PBEsol gives MoS2: monolayer MoS2 with 1 Mo and 2 S removed, structure ba11cd an energy change from the start of 0.82 eV.